Computed values

Calculations on inverse perovskite Ca3SnO with HSE06 + spin-orbit coupling yield a n_i(300 K) of 2.5e+16 per cm³, a n_i(600 K) of 8.8e+17 per cm³ and a n_i(900 K) of 4.2e+18 per cm³.
With r2SCAN + spin-orbit coupling, we obtain for Pd3S [Cmcm] (remark: The undoped crystal's own electrons and holes change the coefficient by 10 μV/K or more up to 10²¹ per cm³ at 300 K, up to 10²¹ at 600 K and up to 10²¹ at 900 K, and the second set's often at heavier doping and lower temperature too. Those values, of which some even have their sign reversed, hang on the overlap, and on giving electrons and holes the same relaxation time. r2SCAN can close a real gap. HSE06 gives these bands no gap) a n_i(300 K) of 1.2e+21 per cm³, a n_i(600 K) of 1.4e+21 per cm³ and a n_i(900 K) of 1.7e+21 per cm³.
With r2SCAN + spin-orbit coupling, we obtain for MgCd2Se3 [Imm2] a n_i(900 K) of 1.1e+15 per cm³.
With HSE06 + spin-orbit coupling, we obtain for RhSnS [P2_1/c] a n_i(300 K) of 2.1e+15 per cm³, a n_i(600 K) of 1.1e+18 per cm³ and a n_i(900 K) of 1.1e+19 per cm³.
Calculations on MgRuSn4 [I4/mcm] with r2SCAN + spin-orbit coupling (remark: The undoped crystal's own electrons and holes change the coefficient by 10 μV/K or more up to 10²¹ per cm³ at 300 K, up to 10²¹ at 600 K and up to 10²¹ at 900 K, and the second set's often at heavier doping and lower temperature too. Those values, of which some even have their sign reversed, hang on the overlap, and on giving electrons and holes the same relaxation time. HSE06 gives these bands no gap) yield a n_i(300 K) of 5.2e+20 per cm³, a n_i(600 K) of 6e+20 per cm³ and a n_i(900 K) of 7e+20 per cm³.
Calculations on Ga2Se5 [C2/m] with HSE06 + spin-orbit coupling yield a n_i(900 K) of 1.1e+15 per cm³.
Calculations on CeMg2Si2-type BaPd2As2 with r2SCAN + spin-orbit coupling (remark: The undoped crystal's own electrons and holes change the coefficient by 10 μV/K or more up to 10²¹ per cm³ at 300 K, up to 10²¹ at 600 K and up to 10²¹ at 900 K, and the second set's often at heavier doping and lower temperature too. Those values, of which some even have their sign reversed, hang on the overlap, and on giving electrons and holes the same relaxation time. r2SCAN can close a real gap) yield a n_i(300 K) of 4.7e+21 per cm³, a n_i(600 K) of 4.7e+21 per cm³ and a n_i(900 K) of 4.7e+21 per cm³.
Calculations on ZnO (zinc monoxide) [P6_3mc] with r2SCAN + spin-orbit coupling (remark: The undoped crystal's own electrons and holes change the coefficient by 10 μV/K or more up to 10¹⁸ per cm³ at 900 K, and the second set's often at heavier doping and lower temperature too. Those values hang on the gap, and on giving electrons and holes the same relaxation time. r2SCAN usually makes a gap too narrow. HSE06 gives these bands a gap of 2.43 eV) yield a n_i(600 K) of 7.5e+14 per cm³ and a n_i(900 K) of 6.1e+16 per cm³.
Calculations on Y3In3HfSe8 [R-3m] with r2SCAN + spin-orbit coupling (remark: The undoped crystal's own electrons and holes change the coefficient by 10 μV/K or more up to 10¹⁸ per cm³ at 600 K and up to 10¹⁹ at 900 K, and the second set's often at heavier doping and lower temperature too. Those values hang on the gap, and on giving electrons and holes the same relaxation time. r2SCAN usually makes a gap too narrow. HSE06 gives these bands a gap of 0.60 eV) yield a n_i(300 K) of 1.8e+16 per cm³, a n_i(600 K) of 1.2e+18 per cm³ and a n_i(900 K) of 6.4e+18 per cm³.
Calculations on AgAuO2 [P2_1/c] with r2SCAN + spin-orbit coupling (remark: The undoped crystal's own electrons and holes change the coefficient by 10 μV/K or more up to 10¹⁹ per cm³ at 900 K, and the second set's often at heavier doping and lower temperature too. Those values, of which some even have their sign reversed, hang on the gap, and on giving electrons and holes the same relaxation time. r2SCAN usually makes a gap too narrow. HSE06 gives these bands a gap of 1.85 eV) yield a n_i(600 K) of 5.2e+16 per cm³ and a n_i(900 K) of 1.6e+18 per cm³.
With HSE06 + spin-orbit coupling, we obtain for Ge7Si25 [P1] a n_i(600 K) of 2.4e+15 per cm³ and a n_i(900 K) of 1.5e+17 per cm³.
With r2SCAN + spin-orbit coupling, we obtain for Ge2SiS6 [Ibam] a n_i(900 K) of 1e+15 per cm³.
Calculations on Cd5TeS4 [R3m] with r2SCAN + spin-orbit coupling (remark: The undoped crystal's own electrons and holes change the coefficient by 10 μV/K or more up to 10¹⁹ per cm³ at 300 K, up to 10¹⁹ at 600 K and up to 10²⁰ at 900 K, and the second set's often at heavier doping and lower temperature too. Those values, of which some even have their sign reversed, hang on the gap, and on giving electrons and holes the same relaxation time. r2SCAN can close a real gap. HSE06 gives these bands a gap of 0.31 eV) yield a n_i(300 K) of 2.5e+18 per cm³, a n_i(600 K) of 7.5e+18 per cm³ and a n_i(900 K) of 1.5e+19 per cm³.
With HSE06 + spin-orbit coupling, we obtain for SrZnSb2 [Pnma] a n_i(300 K) of 3.5e+19 per cm³, a n_i(600 K) of 5.6e+19 per cm³ and a n_i(900 K) of 9e+19 per cm³.
With r2SCAN + spin-orbit coupling, we obtain for BaNiO3-type barium titanium selenide (remark: The undoped crystal's own electrons and holes change the coefficient by 10 μV/K or more up to 10²¹ per cm³ at 300 K, up to 10²¹ at 600 K and up to 10²¹ at 900 K, and the second set's often at heavier doping and lower temperature too. Those values, of which some even have their sign reversed, hang on the overlap, and on giving electrons and holes the same relaxation time. r2SCAN can close a real gap. HSE06 gives these bands no gap) a n_i(300 K) of 2.6e+20 per cm³, a n_i(600 K) of 3.7e+20 per cm³ and a n_i(900 K) of 5.2e+20 per cm³.
With r2SCAN + spin-orbit coupling, we obtain for Li2Sb [P-62c] (remark: The undoped crystal's own electrons and holes change the coefficient by 10 μV/K or more up to 10²¹ per cm³ at 300 K, up to 10²¹ at 600 K and up to 10²¹ at 900 K, and the second set's often at heavier doping and lower temperature too. Those values, of which some even have their sign reversed, hang on the overlap, and on giving electrons and holes the same relaxation time. r2SCAN can close a real gap. HSE06 gives these bands no gap) a n_i(300 K) of 8.6e+20 per cm³, a n_i(600 K) of 8.7e+20 per cm³ and a n_i(900 K) of 9.2e+20 per cm³.